First-principles data

- ordered Sc0.5Ga0.5N [P4/nmm]: M06-SX volume 11 Å³ per atom
- Ca4Ge3HfO12 [P-1]: r2SCAN (remark: without LO-TO splitting) top optical phonon 845 cm⁻¹
- tantalum monosulfide (TaS) [P6_3/mmc]: HSEsol volume 15 Å³ per atom
- titanium tin sulfide (TiSn2S6) [P-31m]: LDA (remark: without LO-TO splitting) top optical phonon 338 cm⁻¹
- AlB4P4Sb [I-4]: PBEsol energy of formation -0.2 eV per atom
- Hf2NbSb [P4/mmm]: r2SCAN energy of formation -0.4 eV per atom
- ordered BaMgSe0.5S1.5 [Pmm2], +1% uniaxial strain along [001]: PBEsol energy relative to the unstrained cell 0.639 meV/atom, uniaxial stress, positive in tension 0.800 GPa
- scandium nickel silicide (Sc2Ni2Si) [Immm], -2.25% biaxial strain in the (001) plane, other dimensions held: PBEsol (remark: without LO-TO splitting) top optical phonon 438 cm⁻¹
- barium platinum hydride (Ba2PtH4) [I4/mmm]: PBEsol mean electron mass 0.50 electron masses
- intermetallic TaMoW3 [I4mm]: r2SCAN resistivity at 300 K 4 μΩ cm
- intermetallic Ir2Rh3Al5 [P4/mmm]: HSE06 calculated band gap 0.0 eV
- kesterite copper zinc germanium sulfide [I-4], +3% biaxial strain in the (100) plane: DD-PBE0+SOC calculated smallest direct gap 1.516 eV [experimental value: unstrained Cu2ZnGeS4 (kesterite, I-4): band gap 1.85 eV (direct)]